Computed values

Task: estimate the r2SCAN+rVV10 result for zirconium diselenide (ZrSe2) (No. 166).
Answer: electron density of states mass 1.3 m_e, effective density of conduction states at 300 K 3.8e+19 per cm³, distance to the next conduction band 2.19 eV, hole mass 0.41 m_e, hole density of states mass 1.1 m_e and effective density of valence states at 300 K 2.7e+19 per cm³

Q: What does r2SCAN+U give for Ti5Fe7O18 (No. 1)?
A: The electron density of states mass is 13 m_e, the effective density of conduction states at 300 K is 1.2e+21 per cm³, the distance to the next conduction band of its spin is 0.03 eV, the distance to the conduction bottom of the other spin is 0.54 eV, the hole mass is 13 m_e and the hole density of states mass is 5.8 m_e.

Task: estimate the r2SCAN+rVV10 result for GeBr3Cl (Pmn21).
Answer: electron density of states mass 4.9 m_e, effective density of conduction states at 300 K 2.7e+20 per cm³, distance to the next conduction band 0.00 eV, hole mass 2.9 m_e, hole density of states mass 4.7 m_e and effective density of valence states at 300 K 2.6e+20 per cm³

Task: estimate the r2SCAN+rVV10 result for C10H22N4S2 (P21/c).
Answer: electron density of states mass 6.9 m_e, effective density of conduction states at 300 K 4.6e+20 per cm³, distance to the next conduction band 0.00 eV, hole mass 11 m_e, hole density of states mass 13 m_e and effective density of valence states at 300 K 1.2e+21 per cm³

Q: What does r²SCAN give for Li2B2S5 (Cmcm)?
A: The electron density of states mass is 5.1 m_e, the effective density of conduction states at 300 K is 2.9e+20 per cm³, the distance to the next conduction band is 0.00 eV, the hole mass is 2.1 m_e, the hole density of states mass is 3.9 m_e and the effective density of valence states at 300 K is 1.9e+20 per cm³.

Task: estimate the r2SCAN+U+rVV10 result for MoLiNaBr6 (No. 163).
Answer: electron density of states mass 0.51 m_e, effective density of conduction states at 300 K 9.2e+18 per cm³, distance to the next conduction band of its spin 0.14 eV, distance to the conduction bottom of the other spin 1.89 eV, hole mass 1.8 m_e and hole density of states mass 2.3 m_e

Task: estimate the r²SCAN result for NbGa11La6O28 (No. 5).
Answer: electron density of states mass 3.3 m_e, effective density of conduction states at 300 K 1.5e+20 per cm³, distance to the next conduction band 0.10 eV, hole mass 11 m_e, hole density of states mass 10 m_e and effective density of valence states at 300 K 8.3e+20 per cm³

Q: What does r2SCAN+rVV10 give for C10H10N8O6S (No. 15)?
A: The electron density of states mass is 4.2 m_e, the effective density of conduction states at 300 K is 2.2e+20 per cm³, the distance to the next conduction band is 0.00 eV, the hole mass is 41 m_e, the hole density of states mass is 23 m_e and the effective density of valence states at 300 K is 2.8e+21 per cm³.

Q: What does r2SCAN+rVV10 give for Cs3AsSe4 (No. 62)?
A: The electron density of states mass is 1.2 m_e, the effective density of conduction states at 300 K is 3.3e+19 per cm³, the distance to the next conduction band is 0.00 eV, the hole mass is 6.9 m_e, the hole density of states mass is 6.4 m_e and the effective density of valence states at 300 K is 4.1e+20 per cm³.

Q: What does r²SCAN give for FrNb(AsO4)2 (C2/m)?
A: The electron density of states mass is 2.4 m_e, the effective density of conduction states at 300 K is 9.6e+19 per cm³, the distance to the next conduction band is 0.50 eV, the hole mass is 5.4 m_e, the hole density of states mass is 6.0 m_e and the effective density of valence states at 300 K is 3.7e+20 per cm³.

Task: estimate the r²SCAN result for RhCr3S6 (No. 148).
Answer: electron density of states mass 0.46 m_e, effective density of conduction states at 300 K 7.8e+18 per cm³, distance to the next conduction band of its spin 0.00 eV, distance to the conduction bottom of the other spin 0.10 eV, hole mass 1.2 m_e and hole density of states mass 3.1 m_e

Q: What does r²SCAN give for NaPbO5As (No. 15)?
A: The electron density of states mass is 0.45 m_e, the effective density of conduction states at 300 K is 7.7e+18 per cm³, the distance to the next conduction band is 2.63 eV, the hole mass is 3.9 m_e, the hole density of states mass is 7.1 m_e and the effective density of valence states at 300 K is 4.7e+20 per cm³.

Q: What does r2SCAN+U give for MnHPO3 (No. 14)?
A: The electron density of states mass is 5.9 m_e, the effective density of conduction states at 300 K is 3.6e+20 per cm³, the distance to the next conduction band of its spin is 0.04 eV, the hole mass is 33 m_e, the hole density of states mass is 14 m_e and the effective density of valence states at 300 K is 1.4e+21 per cm³.

Q: What does r2SCAN+rVV10 give for C30H36B2O4 (No. 2)?
A: The electron density of states mass is 6.7 m_e, the effective density of conduction states at 300 K is 4.3e+20 per cm³, the distance to the next conduction band is 0.77 eV, the hole mass is 12 m_e, the hole density of states mass is 9.7 m_e and the effective density of valence states at 300 K is 7.6e+20 per cm³.

Q: What does r2SCAN+U give for MoHfO4 (No. 12)?
A: The electron density of states mass is 6.6 m_e, the effective density of conduction states at 300 K is 4.2e+20 per cm³, the distance to the next conduction band of its spin is 0.99 eV, the hole mass is 2.8 m_e, the hole density of states mass is 5.2 m_e and the effective density of valence states at 300 K is 3e+20 per cm³.

Task: estimate the r2SCAN+rVV10 result for C10H10FeN12O2 (No. 14).
Answer: electron density of states mass 2.6 m_e, effective density of conduction states at 300 K 1.1e+20 per cm³, distance to the next conduction band 0.13 eV, hole density of states mass 22 m_e, effective density of valence states at 300 K 2.6e+21 per cm³ and distance to the next valence band 0.00 eV